Simulation summary

crystal & space group & case & functional & remark & result & experiment \\
\hline
zinc aluminate (ZnAl2O4) & Fd-3m, no. 227 & temperature: 300 & Boltzmann equation in PET-MAD, on a structure that the potential relaxed and DFT didn't & - & ratio of coherences' conductivity κC to total lattice thermal conductivity at room temperature (Boltzmann equation, machine-learned force field) 3.44 %; four-phonon scattering fraction for heat-carrying phonons at room temperature (BTE, MLIP) 2.6 %; cutoff MFP giving half of the total lattice thermal conductivity at room temperature by the BTE with a machine-learned force field 83.1 nm; κph(300 K) along a from Boltzmann transport with a machine-learned force field 25.77 W/m·K; b-axis lattice thermal conductivity at room temperature (machine-learned interatomic potential, phonon BTE) 25.77 W/m·K; κph ∥ c (300 K, BTE, ML potential) 25.77 W/m·K & thermal conductivity = 27.3 W/(m K) (ceramic, 97.0% dense, xenon flash) \\
Rb2Mo3O12Se & R3m, no. 160 & - & r2SCAN & - & magnetic moment 0.00 μB/atom & - \\
Al3GaN4 & Pmn2_1, no. 31 & - & r2SCAN & - & elastic shear modulus 128 GPa; modulus of elasticity 318 GPa & - \\
AlMnSi & I4mm, no. 107 & temperature: 300, grain: 20, mass of: Mn, mass: 186.2 & Boltzmann equation in r2SCAN+rVV10, with Mn's mass set to 186.2 & - & Tr(κph)/3 at room temperature from the phonon Boltzmann equation at the r2SCAN level, with one atomic species assigned a different mass 23.11 W/m·K; largest principal value of the r2SCAN BTE lattice thermal conductivity tensor at room temperature with the mass of one element artificially altered 23.72 W/m·K; κ_lat along the lowest-conductivity axis (T = 300 K, BTE, r²SCAN, mass of one atomic species changed) 21.88 W/m·K; κL,max/κL,min at room temperature (r²SCAN, BTE, mass of one element modified) 1.08; mean phonon thermal conductivity of the isotopically pure crystal at room temperature from the Boltzmann transport equation in r2SCAN, with the mass of one element altered 23.18 W/m·K; r²SCAN BTE mode-averaged phonon linewidth normalized by frequency at room temperature with mass substitution on one element 0.85 % & - \\
LaSiN2H & Pca21 & - & PBEsol & - & bulk elastic modulus 135 GPa & - \\
TaSbO4 & C2/c, no. 15 & - & r2SCANh, of the electrons alone, at long wavelengths & - & n_max − n_min 0.175; refractive index 2.279 & TaSbO4 (stibiotantalite, Pna21): size of the birefringence = 0.08 (single crystal, at 589 nm), refractive index = 2.39 (single crystal, at 589 nm, least principal value) \\
Lu3SiSe2 & Immm, no. 71 & - & r2SCAN & - & ΔHf -1.59 eV atom⁻¹ & - \\
PtTe4 & R-3m, no. 166 & - & r2SCAN+rVV10 & - & ΔHf -0.11 eV atom⁻¹ & - \\
SrFe2O4 & Pnma & - & r2SCAN+U, with HSE06's ε∞ & - & max. Gamma-point phonon frequency (incl. LO/TO splitting) 615 1/cm; largest principal refractive index 2.29 & - \\
Mg2SbN & Cmcm & - & r2SCAN & - & ΔHf -0.55 eV atom⁻¹ & - \\
alpha-lanthanum dicarbide & - & - & r2SCAN & - & ΔHf -0.32 eV atom⁻¹ & formation enthalpy = -17 kcal/mol (298 K) \\
TiPb2O4 & P4_2/mbc, no. 135 & - & r2SCAN & - & volume per atom 16.2 A^3/atom & - \\
BiNd2Li3Te2O12 & I4_1/acd, no. 142 & - & HSE06 & 4f levels left out & calculated bandgap energy 4.54 eV & - \\
RbTeO3 & I4mm, no. 107 & (112)-oriented surface & r2SCAN & - & γ_surf 0.38 J/m2 & - \\
K4Cu3O5B & P2_1/m, no. 11 & - & r2SCAN+U & - & bulk elastic modulus 33 GPa & - \\
NaLiZnTe2 & P3m1 & - & r2SCAN & - & volume per atom 26.2 A^3/atom & - \\